Calculations on orthorhombic PbSnGeSiO8 in Pmmm with PW91 (remark: doubtful: it includes the strain energy of another functional's geometry) yield an enthalpy of mixing ΔH_mix from the Pmmm end members Sn2GeSiO8 and Pb2GeSiO8 of -6.536 meV atom⁻¹.
Calculations on a (110) film of HfRu (about 9 Å thick) with PBE+SOC yield a DOS within ~0.2 eV of E_F of 0.594 states/eV per atom.
Experimentally, bulk ZrBaS3 (perovskite, Pnma) has a band gap of 1.73 eV (direct, UV-Vis and photoluminescence). With HSE06@PBE, we obtain for perovskite ZrBaS3(100) in Pnma (t_film = 7.1 Å) a calculated bandgap energy of 2.77 eV.
With r²SCAN+D3(BJ), we obtain for a two-dimensional (2D) nanosheet of monoclinic BiSbSeTe2 in P21/m (N = 2 layers) an energy of cleavage of 0.31 J/m2.
Calculations on tetragonal Al2CuO4 in I41/amd with GGA-PBEsol yield a largest atomic spin magnetic moment of 0.628 μ_B.
With GGA-PBEsol, we obtain for Si substituting for Al (site 2 of 3) in MoAl5 in P6322 (1 in 30) a DOS within ~0.4 eV of E_F of 0.216 states/eV per atom.
With GGA-PBE, we obtain for rhombohedral Al3Ga2As3Sb2(11-20) in R3m (t_film = 4.2 Å) an electron affinity χ of 3.72 eV.
Calculations on a two-dimensional (2D) nanosheet of triclinic NbSe2Br2 in P-1 (1-layer-thick film) with HSE yield a calculated bandgap energy of 2.01 eV.